According to HSE06+D3(BJ)//r²SCAN+rVV10, the Ag_2 cluster on a 1T-SnS2 monolayer (unreacted with the surface) (remark: the same calculation in r2SCAN+rVV10 missed its lab check; the program warned about an electronic state) has an energy of the heaped or upright form less the flat-lying form of 0.34 eV. According to harmonic transition-state theory on RPBE//rev-vdW-DF2, the reaction Co(tmeda)Cl* → CoCl* + tmeda* on Co/Si-terminated CoSi(100) (tmeda: tetramethylethylenediamine) has a log10 of the forward rate constant in s⁻¹ (200 °C) of 11.1, a log10 of the forward rate constant in s⁻¹ (300 °C) of 11.6, a log10 of the forward rate constant in s⁻¹ (400 °C) of 11.9 and a log10 of the backward rate constant in s⁻¹ (300 °C, per site at unit coverages) of 11.4. According to LDA on r²SCAN+rVV10 geometries, a capacitor at V = 0 (film: wurtzite Al0.67Sc0.33N (0001), both electrodes: TiN (111) with Ti termination) (8 cation planes thick, ordered alloy with zigzag chains of the rarer cation, rock-salt TiN strained to fit the film, single domain, with Mg in place of all the outermost cations at its top interface, polarized away from the top interface) (remark: the same calculation in HSE06 missed its lab check; the electrode is strained by up to 5.6%) has an electron barrier (interface that the polarization points away from) of 1.32 eV, an electron barrier (interface that the polarization points toward) of 1.39 eV, a hole barrier (interface that the polarization points away from) of 1.47 eV and a hole barrier (interface that the polarization points toward) of 1.40 eV. According to r²SCAN+rVV10 on rev-vdW-DF2 geometries, an ordered monolayer of the phosphonic acid C8H19O3P (R-PO(OH)2 → RPO3H* + H*, R = octyl, H* on a surface anion) on bare GaN(10-10) (3.04 molecules per nm², 1 per cell) (remark: this kind of calculation missed its lab check; such changes were mostly too negative; protons moved, so the layer isn't quite the equation's product) has a change in work function on coating (the step in the vacuum level, with no band bending) of 0.61 eV. At the harmonic transition-state theory on RPBE//rev-vdW-DF2 level, SiCl4(ads) → SiCl3(ads) + Cl(ads) on clean Si-terminated ZrSi2(021), axes c < a < b (remark: DFT didn't follow the whole path; the reactant is unbound in this method, so this means little) shows a log10 of the forward rate constant in s⁻¹ (200 °C) of 4.6, a log10 of the forward rate constant in s⁻¹ (300 °C) of 5.9 and a log10 of the forward rate constant in s⁻¹ (400 °C) of 6.9. At the optB88-vdW//rev-vdW-DF2 level, the dissociation of adsorbed CH2NH2 into adsorbed CH2 and NH2 on the Al-terminated Ni2Al3(10-11) surface (remark: the same calculation in rev-vdW-DF2 missed its lab check) shows an activation barrier from the adsorbed reactant of 1.30 eV. At the PBE0-D3(BJ)/SMD//B3LYP-D4 level, aqueous-phase scission of the silicon–oxygen bond in Si(OSiH3)F2-OSiH3 (a molecular model for SiO2) by the F⁻ ion (4 additional explicit water molecules, 1 M etchant, associative mechanism) (remark: this method missed its lab check; the change with temperature is unreliable) shows a log10 of the Eyring rate per bond in s⁻¹ (80 °C, 1 mol/L of etchant) of 4.6. At the r2SCAN meta-GGA level, an O atom (neighbours Ga at 1.86 Å (which has 4 O), Ga at 1.91 Å (5 O), In at 2.17 Å (5 O)) in amorphous 1:4:1 indium-gallium-zinc oxide (sample 3, generated by quenching, no defect introduced) (remark: not checked against measurements; a learned potential made the glass) shows an initial-state O 1s binding-energy shift (relative to its element's mean in the defect-free film) of -0.28 eV. At the LAK on r²SCAN geometries level, Fd-3m diamond containing 2.8×10²¹ cm⁻³ of substitutional Tl (1.56% of all C sites) (periodic dopants in charge state q = 0, undoped lattice parameters from r2SCAN, w/o SOC) (remark: not checked against measurements) shows a band velocity relative to the undoped band's (corrected for the array's band folding, valence band, at the level that one hole per dopant would reach) of 0.79, a spectral weight kept by the unfolded band (valence band, at the level that one hole per dopant would reach) of 62 %, a share of the band on Tl (valence band, at the level that one hole per dopant would reach) of 2.7 % and a share of the band on the replaced atom before doping (valence band, at the level that one hole per dopant would reach) of 1.6 %. According to r2SCAN meta-GGA, a Zn atom (bonded to 4 O; 3.80 Å from the defect) at an O vacancy holding one H (charge -1; as H on metal; the missing O was bonded to 2 Ga and 1 Zn; nearest metals Ga at 1.5 Å, Ga at 1.7 Å, Zn at 2.1 Å, Zn at 3.2 Å and Zn at 3.4 Å) in amorphous 1:1:2 indium-gallium-zinc oxide (remark: such values missed their lab check; a learned potential made the glass; metals trap two of the electrons, and in HSE06 such forms are almost never as stable as charge +1) has a quadrupole coupling C_Q of ⁶⁷Zn of -36.3 MHz and a field-gradient asymmetry η of 0.68. According to ωB97M-V/SMD//B3LYP-D4, the second transition state (TS2) of Ge–Si bond oxidation by the ClO⁻ anion in water, Ge(SiH3)2(OH)–SiH3 SiGe model cluster (3 further explicit waters, etchant at 1 mol/L, multistep oxidation; at this point: Ge-O forms, Ge-Si breaks and O-Cl breaks) has a Ge-Si Wiberg bond order (bond to the leaving group) of 0.78, an intrinsic atomic orbital charge on the central Ge of 0.25 e, an intrinsic atomic orbital charge on the leaving Si of 0.62 e and a Ge-O Wiberg bond order (forming bond) of 0.09. According to r2SCAN meta-GGA, an O atom (bonded to 1 In, 1 Ga and 2 Zn; 3.58 Å from the defect) at an O vacancy (charge +2; the missing O was bonded to 1 Ga and 2 Zn; nearest metals Zn at 2.1 Å, Zn at 2.3 Å, Ga at 2.9 Å, Zn at 3.1 Å and Zn at 3.2 Å) in amorphous 1:1:4 indium-gallium-zinc oxide (remark: not checked against measurements; a learned potential made the glass; without the cell's charged background, about 0.2 eV higher per unit of positive charge; with the core hole its sign may differ) has an initial-state O 1s binding-energy shift (relative to its element's mean in the defect-free film) of -0.29 eV and an initial-state O 1s binding-energy shift (relative to the same atom without the defect) of -0.20 eV.